Simulation summary

B3LYP gives wurtzite-derived Zn2PN3 a V/N of 10.8 Å³ per atom.